Simulation summary

Compound; Space group; System; Theory; Average DOS within approximately ±0.4 eV of the Fermi level [states/eV per atom]
monoclinic Sr₂Ga₂Ge; C2/m, no. 12; -; r2SCAN+D3(BJ)-ATM+SOC; 0.345
cubic ScNbRuRh; F4̄3m, no. 216; neutral ruthenium antisite on the scandium site (Ru_Sc), calculated in a cell of 32 atoms; HSE12s; 0.521
rhombohedral Sc₄Ir₂Pt; R3̄m, no. 166; -; hybrid DFT (HSE06); 0.432
orthorhombic MgCu₂O₃; Pmmn, no. 59; -; r2SCAN+D3(BJ); 0.344
tetragonal Sc₄BiSb₂; I4̄2d, no. 122; neutral interstitial hydrogen (Hᵢ), calculated in a cell of 28 atoms; DFT-PBEsol; 0.874
CaNiGa4; Pmma; neutral Ga vacancy (next to 2 Ca, 8 Ga and 2 Ni), 24-atom cell; DFT-PBEsol; 0.279
rhombohedral Cu₂ZnO₄; R3m, no. 160; -; DFT (LDA); 0.693
orthorhombic PbCd₄SeTe₄; Fmmm, no. 69; -; r2SCAN-L; 0.314